Calculated properties

Task: estimate the r²SCAN result for TaTi3Mo4 (Pmmm).
Answer: ρ 9.219 g/cc, ⟨d_NN⟩ 2.716 Å, unit cell dimension a 3.177 Å, cell length b 4.515 Å, lattice constant c 8.894 Å and mean distance between the Ti site and its first-shell neighbors 2.885 Å

Q: What does rVV10 give for monoclinic indium gallium sulfide (InGaS₃) (P2₁/m)?
A: The ρ is 3.893 g/cc, the ⟨d_NN⟩ is 2.372 Å, the unit cell dimension a is 6.366 Å, the cell length b is 3.782 Å, the lattice constant c is 10.19 Å and the β (conventional cell) is 102.6 deg.

Q: What does r²SCAN give for Y2HfP3 (I4/mmm)?
A: The ρ is 5.936 g/cc, the ⟨d_NN⟩ is 2.695 Å, the unit cell dimension a is 3.905 Å, the lattice constant c is 16.48 Å and the mean bond length between the P site and its 6 nearest neighbours is 2.757 Å.

Task: estimate the r²SCAN result for hexagonal niobium silicide (Nb₂Si) (P6₃/mmc).
Answer: ρ 7.297 g/cc, ⟨d_NN⟩ 2.656 Å, unit cell dimension a 4.572 Å, lattice constant c 5.377 Å and mean distance between the Nb site and its first-shell neighbors 2.880 Å

Q: What does r²SCAN give for hexagonal intermetallic Zr₃IrRh₂Zn₃ (P-62m)?
A: The ρ is 9.544 g/cc, the ⟨d_NN⟩ is 2.661 Å, the unit cell dimension a is 7.186 Å, the lattice constant c is 3.376 Å and the mean bond length between the Rh site and its 9 nearest neighbours is 2.735 Å.

Q: What does HSE06 give for trigonal BaZrN₂O₈ (P-3m1)?
A: The ρ is 3.952 g/cc, the ⟨d_NN⟩ is 1.534 Å, the unit cell dimension a is 4.945 Å, the lattice constant c is 7.629 Å and the mean bond length between the N site and its 4 nearest neighbours is 1.348 Å.

Q: What does r²SCAN give for monoclinic Rb₂NaRhI₄Br₂ (C2/m)?
A: The ρ is 4.161 g/cc, the ⟨d_NN⟩ is 2.816 Å, the unit cell dimension a is 13.43 Å, the cell length b is 7.926 Å, the lattice constant c is 7.311 Å and the β (conventional cell) is 98.66 deg.

Q: What does r²SCAN give for cubic zirconium rhodium antimonide (ZrRhSb) (F-43m) (+1.5% biaxial strain parallel to (110))?
A: The ρ is 8.256 g/cc, the ⟨d_NN⟩ is 2.724 Å, the distance from rhodium to the closest atom in its first coordination shell is 2.721 Å, the maximum first-shell bond length around rhodium is 2.766 Å and the strain perpendicular to the (110) plane is -1.264 %.